Computed values

CuBe (Pm-3m) (shear plane (110), shear direction [001], remaining stresses zero) was studied in r2SCAN meta-GGA (remark: past the first instability in r2SCAN), where its min. Cu-Be distance at max. stress (neighbors defined at zero strain) equals 2.19 angstrom, its max. Cu-Be interatomic distance at max. stress (zero-strain neighbor list) equals 2.67 angstrom, its minimum Cu–Cu distance at maximum stress among atoms that are neighbors in the unstrained crystal equals 2.51 angstrom, its length of the longest original Cu–Cu bond at the stress maximum equals 2.84 angstrom, its minimum Be–Be distance at maximum stress among atoms that are neighbors in the unstrained crystal equals 2.51 angstrom and its length of the longest original Be–Be bond at the stress maximum equals 2.84 angstrom.